Simulation summary

## hydroxyl-terminated monoclinic HfO2 (-111) (terminal OH: 2.3 nm⁻², bridging OH: 2.3 nm⁻², H2O: 2.3 nm⁻²), surface Hf atom (bonded to 6 O, and to Cl of the adsorbate; 1.9 Å below the adsorbate-free surface's top heavy atom; one of 2 alike) beside reacted SiCl4 (split into Cl3Si (on Hf and O) and Cl (with no bond to the surface)), coverage 0.76 per nm²
r2SCAN ΔSCF on r2SCAN+rVV10 geometries results
remark: its lab check passed, but had no case like this; other products may be lower; less sure for a transition metal in a compound
core-level Hf 4f7/2 binding-energy shift (relative to the substrate's own line): 0.26 eV
initial-state part of the Hf 4f7/2 shift (relative to the substrate's own line): 0.18 eV
final-state (screening) part of the Hf 4f7/2 shift (relative to the substrate's own line): 0.08 eV